Simulation summary

Formula  Symmetry  System  Method  Remark  Defect formation enthalpy ΔHf [eV]
In6P3AsSb2  Pm  neutral As-on-In antisite (site 4 of 6), 24-atom cell, from the pure elements  HSE06  doubtful: it includes the strain energy of another functional's geometry  1.98
Ag2ZnCl4  I-4  neutral vacant Ag site (site 1 of 2), relative to the pure elements, supercell of 35 atoms  LAK  doubtful: it includes the strain energy of another functional's geometry  1.89
CaRu6P4  P-6m2  neutral vacant Ru site (4-fold site), relative to the pure elements, supercell of 33 atoms  PET-OMat-S (machine-learned potential)  -  0.90
LaFe3B4O12  R32  neutral vacant O site (site 2 of 3), relative to the pure elements, supercell of 40 atoms  r2SCAN  not the ground state; doubtful  4.45
RuCoAl2  Pmm2  neutral C interstitial, relative to the pure elements, supercell of 24 atoms  HSE06  doubtful: it includes the strain energy of another functional's geometry  1.84
Al7As5Sb2  I-4m2  neutral O interstitial, 28-atom cell, from the pure elements  r2SCAN  -  -2.13
ordered Ta0.25Nb0.75Co2  P3m1  neutral Co-on-Nb antisite (next to 12 Co, 3 Nb and 1 Ta), relative to the pure elements, supercell of 36 atoms  r2SCAN+rVV10  -  0.21
Mg2SnGeN4  Pc  neutral vacant Ge site, relative to the pure elements, supercell of 32 atoms  PBEsol  -  9.91
In2Ga5Sb7  R3m  neutral In vacancy (site 2 of 2), 42-atom cell, from the pure elements  PET-OMat-S (machine-learned potential)  -  1.47
Ti2Nb2CN3  P4/mmm  neutral Nb-on-Ti antisite (next to 6 N), relative to the pure elements, supercell of 32 atoms  mBEEF  doubtful: it includes the strain energy of another functional's geometry  1.56
GaAl2P2As  Cm  neutral vacant P site (next to 2 Al and 2 Ga), relative to the pure elements, supercell of 36 atoms  r2SCAN+rVV10  doubtful: it includes the strain energy of another functional's geometry  4.25
NbNiSn  F-43m  neutral vacant Ni site, relative to the pure elements, supercell of 24 atoms  PET-OMat-S (machine-learned potential)  -  1.29
Co2CuAl2  I4/mmm  neutral Co-on-Al antisite, relative to the pure elements, supercell of 25 atoms  PBEsol  -  0.91
Ir2NiCu2Al3  Cmm2  neutral H interstitial, 32-atom cell, from the pure elements  HSE06  doubtful: it includes the strain energy of another functional's geometry  0.34
Sr3Pd6Bi2Sb  P-3m1  neutral Sb-on-Bi antisite, relative to the pure elements, supercell of 36 atoms  HSE06  doubtful: it includes the strain energy of another functional's geometry  -0.27
Pt5NiGeSi2  C2  neutral Si-on-Ge antisite, relative to the pure elements, supercell of 36 atoms  LDA  doubtful: it includes the strain energy of another functional's geometry  -0.78
ordered Mg0.125Zn0.875O  C2  neutral vacant O site (site 1 of 4), relative to the pure elements, supercell of 32 atoms  PBEsol  -  3.75
Pd5CuAs  P4/mmm  neutral Pd-on-Cu antisite, relative to the pure elements, supercell of 28 atoms  WC  doubtful: it includes the strain energy of another functional's geometry  0.09
Pt2CuGa  I4/mmm  neutral vacant Pt site, relative to the pure elements, supercell of 32 atoms  PBEsol  -  1.55
Ta2VC2Si  I4mm  neutral Si-on-Ta antisite (5-fold site), 30-atom cell, from the pure elements  HSE06  doubtful: it includes the strain energy of another functional's geometry  3.95
La5B2N4O2  P-1  neutral O vacancy, 26-atom cell, from the pure elements  LDA  doubtful: it includes the strain energy of another functional's geometry  6.52
ordered Mg0.2Zn0.8Se  I-4  neutral vacant Se site (next to 4 Zn), relative to the pure elements, supercell of 30 atoms  r2SCAN  -  3.98
Pt2Cu3  P42/m  neutral Cu vacancy (next to 6 Cu and 6 Pt), 40-atom cell, Cu-rich  HSE06  doubtful: it includes the strain energy of another functional's geometry  1.60
In5GaP5As  Pmm2  neutral P vacancy (site 3 of 5), 24-atom cell, from the pure elements  HSE06  doubtful: it includes the strain energy of another functional's geometry  2.77